DFT results

[r²SCAN+rVV10] orthorhombic potassium zinc sulfide (K2Zn3S4) (Ibam): formation energy from the elements = -1.15 eV per atom
[r²SCAN+U] orthorhombic lutetium vanadium oxide (LuVO3) (Pnma), (1 2 1)-oriented surface: ionization energy = 4.54 eV
[DFT-r2SCAN] orthorhombic calcium scandium oxide (Ca2ScO3) (Immm), iron at an interstitial site (Fe_i) (remark: with the framework broken): Fe–host binding energy for a single guest atom = -5.21 eV
[r²SCAN+U] monoclinic Zn2FeP2O8 (P21/c): density = 3.83 g/cm^3, formation energy ΔE_cp relative to the most competing phases = -4 meV/atom
[DFT-r2SCAN] tetragonal titanium nitride (Ti5N4) (I4/m), without spin polarization: average volume per atom = 10.5 Å3/atom
[DFT-r2SCAN] orthorhombic Tb-Al compound TbAl4 (1 0 5) (Imma): vacuum work function = 4.06 eV
[DFT-r2SCAN] monoclinic scandium carbide (Sc5C) (C2/m): compression modulus = 66 GPa
[DFT-r2SCAN] orthorhombic Ca-In compound Ca2In (2 1 0) (Pnma): E_surf = 0.66 J m⁻²
[DFT-r2SCAN] tetragonal iron iridium oxide (FeIrO4) (I41md): average volume per atom = 10.3 Å3/atom
[DFT-r2SCAN] orthorhombic Sc-Cu-Al compound ScCu4Al (Cmmm): average volume per atom = 14.1 Å3/atom
[r²SCAN+rVV10] orthorhombic Sn2SeS (Pmn21): net magnetization = 0.00 μB per atom
[r²SCAN+rVV10] Sn5Se6 (C2/m): modulus of rigidity (G) = 22 GPa, modulus of elasticity = 56 GPa